First-principles data

| formula | space group | system | functional | remark | result |
|---|---|---|---|---|---|
| amorphous Ga-Zn oxide (Ga:Zn = 2:1) | - | O atom (bonded to 2 Ga and 1 Zn at 1.83 to 2.00 Å), defect-free, quenched sample 5 | HSE06 on r2SCAN geometries | such values missed their lab check; a learned potential made the glass | quadrupole coupling C_Q of ¹⁷O 5.27 MHz |
| amorphous Al$_2$O$_3$ film with Mo(110) top and bottom electrodes and 6.2 × 10¹⁴ cm⁻² of extra oxygen | - | O atom (bonded to 1 Al at 1.76 Å and 2 Mo at 2.06 to 2.10 Å; 3.6 Å from the defect's centre; 1.9 Å into the amorphous Al2O3 from the electrode's outer plane) at interstitial C (in the electrode's outer plane) in a stack | PBEsol ΔSCF on r2SCAN geometries | atoms' shifts narrowly missed their lab check; one small model of the interface; the stack has a lower, rebuilt form; includes a wider rearrangement of the stack | core-level O 1s binding-energy shift (relative to the same atom without the defect) -0.64 eV; initial-state part of the O 1s shift (relative to the same atom without the defect) -0.92 eV; final-state (screening) part of the O 1s shift (relative to the same atom without the defect) 0.28 eV |
| the gas-phase dissociation Cr(CO)4(NMe3) → Cr(CO)4 + NMe3 | - | - | B2GP-PLYP-D3(BJ)//ωB97X-D3(BJ) | not checked against measurements | bond dissociation energy at 0 K 1.85 eV |
| θ-alumina | C2/m | Si–Si defect pair (SiAl–SiAl), net charge -1, spin state S = 1/2, lattice sites: Al (4 × O, d$_{avg}$ = 1.77 Å) and Al (6 × O, d$_{avg}$ = 1.93 Å), symmetry ~Cs | HSE | this charge is never the stable one | net spin on all the Al atoms 0.34 electrons; net spin on all the O atoms 0.37 electrons; net spin on all the Si atoms 0.29 electrons |
| amorphous mixed oxide of indium, gallium and zinc in the atomic proportions 5:1:6 | - | O atom (neighbours Ga at 2.07 Å (which has 4 O), In at 2.16 Å (4 O), In at 2.18 Å (5 O), Zn at 2.18 Å (5 O); 2.15 Å from the defect) at an O vacancy (charge 0; the missing O was bonded to 2 In and 1 Ga; nearest metals In at 1.6 Å, Ga at 1.7 Å, In at 2.4 Å, Zn at 3.3 Å and In at 3.6 Å) | LAK with a full core hole on r2SCAN geometries | such values missed their lab check; a learned potential made the glass; it may ionize in a larger cell | shift of the onset of the O K-edge absorption (relative to the same atom without the defect) -0.20 eV; shift of the centroid of the O K-edge absorption (relative to the same atom without the defect) -0.43 eV |
| InP (indium phosphide) | F-43m | primary P recoil, PKA coordinated by 4 In, 144-atom supercell, 0 K, recoil about 3° off [110] and 33° from the direction to a bonded neighbor, impact parameter 0.2 Å with the P atom 4.2 Å ahead, single trajectory, PKA energy 17.2 eV | PBEsol on r2SCAN geometries | not checked against measurements | potential energy over the perfect crystal's (at the trajectory's highest frame) 11.66 eV |
| tetragonal strontium titanate | - | Cr-for-Ti substitution (CrTi), overall spin moment 2 μB when the defect charge is 0, 3 μB when it is -1 | HISS | the carrier changes its orbital on the way; depends on the cell's size; may include a distortion of the host itself; from an extrapolated curve; such barriers missed their lab check, and real ones can be far lower | classical capture barrier from the configuration-coordinate curves (hole capture at charge -1) 0.01 eV |
| Pca2₁ HfO$_2$ with 6.25% Gd on cation sites, compensated by vacancies on 1.56% of O sites | - | on a (001) polar-phase template at +1% epitaxial strain, in its own energetically favored orientation, one Hf$_{30}$Gd$_2$O$_{63}$ quasirandom configuration | HSE06 on r2SCAN+rVV10 geometries | not checked against measurements; 4f levels left out | highest filled level relative to the polar Pca21 film's (aligned at the anions) -0.01 eV; lowest empty level relative to the polar Pca21 film's (aligned at the anions) 0.02 eV |
| 2H-aluminum nitride | - | C–O defect pair (CN–ON), charge -1, spin 1/2, about Cs symmetry, nucleus: Al with 4 N at 1.86 to 1.91 Å, 3.11 Å from the atom with the most spin, mean of 2 alike | PBEsol on HSE06 geometries | this charge is never the stable one | quadrupole coupling eQVzz/h of ²⁷Al -2.96 MHz; net spin on the atom (in its Voronoi cell) 0.011 electrons |
| HfF$_4$ + Si$_2$Cl$_6$ → Hf(SiCl$_3$)F$_3$ + SiCl$_3$F (silylation, gas phase) | - | - | r2SCAN-D4//ωB97X-D3(BJ) | not checked against measurements; an atom bridges the metal and another atom in the product | reaction enthalpy at 298 K 74.8 kJ/mol |
| amorphous GaZnO_x (Ga/Zn = 1/2) | - | O atom (bonded to 2 Ga and 1 Zn at 1.84 to 1.97 Å), pristine structure from quench run 6 | r²SCAN | such values missed their lab check; a learned potential made the glass | quadrupole coupling C_Q of ¹⁷O 5.71 MHz; field-gradient asymmetry η 0.42 |
| GaAl$_3$P$_4$ | P-43m | Li-for-Ga substitution (LiGa), atomically ordered alloy | HSE | a charge may not be stable | transition level above valence band (+4/0) 0.16 eV; transition level below conduction band (+4/0) 2.15 eV |
| bare m-ZrO$_2$(001) surface | - | ordered monolayer of the thiol C10H5F17S (R-SH → RS* + H*, R = 1H,1H,2H,2H-perfluorodecyl, H* on a surface anion), areal density 3.73 nm⁻², 1-molecule supercell | r2SCAN+rVV10 on rev-vdW-DF2 geometries | this kind of calculation missed its lab check; such changes were mostly too negative; the surface may rebuild to a lower form | change in work function on coating (the step in the vacuum level, with no band bending) 0.52 eV |
| Cl occupying Ir sites at the coincidence-lattice interface of IrAl(110) against Ta-terminated TaN(0001) (WC structure) | - | substituting on the most compressed Ir site, one solute atom per 1.14 nm², matched at 9:16 surface cells, rotated by 5.9°, TaN strained by -0.4% and -4.2% | r²SCAN | not checked against measurements; an idealized interface, with no sites tried inside the TaN | segregation energy from a substitutional site in bulk IrAl (negative if bound) 0.10 eV |
| single Al adatom at an A-type step on Al(111) with Mg in every other edge site | - | - | r2SCAN+rVV10 | this method missed its lab check on barriers; the adatom is metastable, as it's lower once it enters or rearranges the surface; the added element's arrangement is assumed | hopping barrier on the upper terrace 0.091 eV; hopping barrier along the step's foot 0.332 eV; barrier for descending the step by a hop, from its upper edge 0.772 eV; Ehrlich-Schwoebel barrier by a hop (descent saddle less terrace saddle) 0.630 eV; barrier for descending the step by exchange, from its upper edge 0.103 eV; Ehrlich-Schwoebel barrier by exchange (descent saddle less terrace saddle) -0.039 eV |
| amorphous InZnO_x (In/Zn = 2/1) | - | Zn atom (bonded to 4 O; 2.26 Å from the defect) at interstitial H (charge -1; as H on metal; nearest metals Zn at 1.8 Å, In at 1.9 Å, Zn at 2.3 Å, Zn at 2.9 Å and In at 3.5 Å) | r²SCAN | not checked against measurements; a learned potential made the glass; usually not the lowest form at this charge; without the cell's charged background, about 0.2 eV higher per unit of positive charge; with the core hole its sign may differ | initial-state Zn 1s binding-energy shift (relative to its element's mean in the defect-free film) 0.02 eV; initial-state Zn 1s binding-energy shift (relative to the same atom without the defect) 0.03 eV |
| amorphous Ga-Zn oxide (Ga:Zn = 1:5) | - | Ga atom (neighbours O at 1.81, 1.82, 1.88 and 1.90 Å; nearest metal Zn at 2.83 Å; 3.18 Å from the defect) at an O vacancy (charge +1; the missing O was bonded to 1 Ga and 3 Zn; nearest metals Ga at 1.7 Å, Zn at 2.0 Å, Zn at 2.6 Å, Zn at 2.8 Å and Ga at 3.2 Å) | HSE06 on r2SCAN geometries | not checked against measurements; a learned potential made the glass; this method's Ga and In couplings were 30 to 70% too small in two measured radicals; the isotropic part lacks core polarization; this form is never the stable one in HSE06 | isotropic ⁶⁹Ga hyperfine coupling -20.9 MHz; principal ⁶⁹Ga hyperfine value (smallest in size) -20.0 MHz; principal ⁶⁹Ga hyperfine value (middle in size) -21.1 MHz; principal ⁶⁹Ga hyperfine value (largest in size) -21.7 MHz |
| initially unpassivated 4H-SiC(11-20) with 1.9 nm⁻² adsorbed H | - | removal of one surface atom as SiH(g), lateral cell area of 1.07 nm² | r2SCAN+rVV10 | not checked against measurements; an upper bound | removal energy (at the easiest site found, with any ligands taken from the surface) 9.52 eV |
| Zn-S bond oxidation in an aqueous medium with H$_2$O$_2$ as the oxidizing agent (ZnS represented by a Zn(OH)(H$_2$O)$_2$-SH cluster) | - | multistep oxidation in 1 M etchant with 3 extra explicit solvent waters | ωB97M-V/C-PCM//B3LYP-D4 | this method missed its lab check; the change with temperature is unreliable; probably too high, as this functional overestimates saddles with a long O-O bond; the metal has fewer neighbors than in many solids, so may react far more easily than its film; the metal may hold too few waters; ωB97M-V's barriers on metals are below measured ones | log10 of the Eyring rate per bond in s⁻¹ (80 °C, 1 mol/L of etchant) -6.8 |
| Ta/Co(0001) (single adatom, 1.5% biaxial compression) | - | - | RPBE | - | distance to the nearest Co atom (at the easiest hop's saddle) 2.23 Å; height above the clean surface's outermost atom (at the easiest hop's saddle) 1.75 Å; Bader charge (at the easiest hop's saddle) 0.68 e; magnitude of its Hirshfeld spin moment (at the easiest hop's saddle) 0.82 μB |
| alpha-quartz silica | - | Hf–Na defect pair (Hf$_{Si}$–Na$_{i}$), charge 0, spin 1/2, about C1 symmetry, nucleus: O with 1 Si at 1.59 Å, 1 Hf at 2.03 Å and 1 Na at 2.25 Å, 2.03 Å from the atom with the most spin | PBEsol on HSE06 geometries | this charge is never the stable one | isotropic ¹⁷O hyperfine coupling a -26.2 MHz; axial ¹⁷O hyperfine coupling b (A∥ = a + 2b) -2.91 MHz; quadrupole coupling eQVzz/h of ¹⁷O -2.61 MHz; net spin on the atom (in its Voronoi cell) 0.061 electrons |
| C$_2$H$_6$ + bare TiN(111) (Ti-terminated) system | - | not dissociated, surface concentration 1.08E14 cm-2 | r2SCAN+rVV10 | the slab's magnetism is unchecked; the slab's magnetism is probably much exaggerated; at best metastable, as a reacted form is lower in r2SCAN+rVV10 | shortest bond from adsorbate C to surface Ti 2.75 Å; largest change in C-H bond length on adsorption 0.021 Å; largest change in C-C bond length on adsorption -0.004 Å |
| MgO (magnesium oxide) | Fm-3m | Ga–Sc defect pair (GaMg–ScMg), charge +1, spin 1/2, about C2v symmetry, nucleus: Mg with 6 O at 2.07 to 2.11 Å, 4.24 Å from the atom with the most spin, mean of 2 alike | HSE | this charge is never the stable one | quadrupole coupling eQVzz/h of ²⁵Mg -1.78 MHz; field-gradient asymmetry η 0.04; net spin on the atom (in its Voronoi cell) 0.009 electrons; net s spin on the atom (in its PAW sphere) 0.003 electrons; net p spin on the atom (in its PAW sphere) 0.002 electrons; net d spin on the atom (in its PAW sphere) 0.001 electrons |
| amorphous InGaO_x (In/Ga = 1/5) | - | O atom (neighbours Ga at 1.81 Å (which has 4 O), Ga at 2.03 Å (6 O), In at 2.20 Å (5 O)), melt-quench model no. 1, without defects, 1 eV smearing, energy calibration from the experimental ZnO peak position | r2SCAN with a full core hole | not checked against measurements; a learned potential made the glass | peak cross-section of the O K-edge absorption (1st of 3 peaks) 1.25 Mb; peak cross-section of the O K-edge absorption (2nd of 3 peaks) 0.79 Mb; peak cross-section of the O K-edge absorption (3rd of 3 peaks) 0.58 Mb |